## Ba3Fe(BO3)3 (space group R-3)
r²SCAN+U results
effective density of valence states at 300 K: 5.8e+20 per cm³
distance to the next valence band of its spin: 0.00 eV
distance to the valence top of the other spin: 0.10 eV

## BaZrMoN4 (barium zirconium molybdenum nitride) (space group P21/m, monoclinic)
r²SCAN shifted to the HSE06 gap results
refractive index at 589 nm (along b): 2.60
refractive index at 589 nm (perpendicular to the ab plane): 2.62
refractive index at 589 nm (along a): 2.86

## EuMnI4 (space group P2/m)
r²SCAN+U results
mean spins with what they induce (Eu): 6.96 μB
mean spins with what they induce (Mn): 4.98 μB

## Cu3ZnTe4 (copper zinc telluride) (space group P-43m, cubic)
r2SCAN results
shear modulus: 9.7 GPa
Young's modulus: 26.9 GPa
Poisson ratio: 0.38
density: 6.62 g/cm³
hydrostatic bulk modulus: 37.6 GPa
universal anisotropy index: 1.5

## intermetallic VW6Mo (space group P4/mmm, tetragonal)
r2SCAN results
remark: metallic, and in good metals electrons carry most of the heat
bulk over shear modulus: 2.11
longitudinal sound speed: 5.41 km/s
transverse sound speed: 2.92 km/s
mean sound speed: 3.26 km/s
Debye temperature: 388 K
minimum lattice thermal conductivity: 1.0 W/(m K)

## Ni2AsS2 (space group P63/mmc, hexagonal)
r²SCAN+rVV10 results
wavelength (dip in reflectance): 570 nm
reflectance (dip in reflectance): 48 %

## Ti2WB6 (titanium tungsten boride) (space group P6/mmm, hexagonal)
r2SCAN results
interband ε2 (3 eV): 12
interband ε2 (5 eV): 8.7

## KPbTiCl6 (potassium lead titanium chloride) (space group Cc, monoclinic)
r²SCAN+U+rVV10 results
electron mass (along b): 11 m_e
electron mass (along a): 17 m_e
electron mass (along c): 37 m_e

## ordered Ba0.5Sr0.5CdOS (space group P3m1, trigonal)
r2SCAN results
formation energy: -1.9 eV/atom

## K2Np2S5 (space group Cmce)
HSE06 results
theoretical band gap: 0.7 eV

## MgNi2Ir (space group Cmmm)
r2SCAN results
bulk modulus: 196 GPa

## Pa2SnS6 (protactinium tin sulfide) (space group C2/c, monoclinic)
r²SCAN+rVV10 results
electron mass (at 5° from the normal to the ab plane): 5.2 m_e
electron mass (at 5° from a): 10 m_e
electron mass (along b): 32 m_e

## Tl2Ba2CuO6 (thallium barium copper oxide) (space group Cmce, orthorhombic)
HSE06 results
theoretical band gap: 0.6 eV

## Al2TeSeCl2 (space group Cm, monoclinic)
r²SCAN+rVV10 results
mean Bader charge (Al): 2.24 e
mean Bader charge (Te): -1.33 e
mean Bader charge (Se): -1.48 e
mean Bader charge (Cl): -0.84 e

## intermetallic ZrPd2Pt5 (space group I4/mmm, tetragonal)
r2SCAN results
permittivity at 633 nm (ε1): -15
permittivity at 633 nm (ε2): 32

## edenharterite PbTlAs3S6
r2SCAN results
energy above hull: 0.0 meV/atom
cohesive energy: 3.17 eV/atom
density: 4.88 g/cm³
formation energy with spin-orbit coupling: -0.291 eV/atom
expt.: density = 5.09 g/cm³ (edenharterite, calculated from X-ray cell)